| crystal | system | theory | remark | result |
|---|---|---|---|---|
| H-terminated Si(110) (apart from the reaction site) | loss peak (mostly the Si-H stretch of SiH bonded to three Si) in the infrared difference spectrum (after less before, reacting groups only, field normal to the surface, 20 cm-1 line width) of the step PH3(g) → PH2* + H* (at two bonded surface atoms (bare Si and bare Si)), lateral cell size 1.3 nm² | r2SCAN+rVV10 | the product may have lower forms | ω_harm 2139 cm^-1 |
| β-silicon nitride | C at the Si position neighboring C at the Si position, charge -2, Cs symmetry, local vibrational mode: the 2nd highest of 3 found about its light atoms, in a phonon gap | RPBE at r2SCAN's lattice | its lab check passed, but had no case like this; further local modes may be missing | ω_harm (84-site cell, 1 k-point) 772 cm^-1 |
| hydroxylated α-Al2O3(0001), with 15.3 bridging OH per nm² | band of the C-C stretch of CH bonded to two C and Hf (mixed with the bend of CH bonded to two C and Hf; the 4th highest in wavenumber of 4 such; one mode per cell) at the reacting site after the step O-H* + Hf(MeCp)2Me(OMe) → O-Hf(MeCp)2(OMe)* + CH4, 1.4 nm² cell | r2SCAN+rVV10 | such values missed their lab check in r2SCAN+rVV10; the product may have lower forms | ω_harm 1275 cm^-1; harmonic frequency with H replaced by D 1224 cm^-1 |
| OH/H-terminated Ge(100)-(2×1) (one of each per dimer, all OH on the same side of the dimer row) | band of the symmetric N-C stretch of CH3 bonded to N (mixed with the rock of CH3 bonded to N; 3 modes per cell) at the reacting site after the step O-H* + Hf(NMe2)4 → O-Hf(NMe2)3* + HNMe2, lateral cell size 1.3 nm² | r2SCAN+rVV10 | the product may have lower forms | intensity-weighted ⟨ν̃_harm⟩ 959 cm^-1; harmonic frequency with H replaced by D 829 cm^-1 |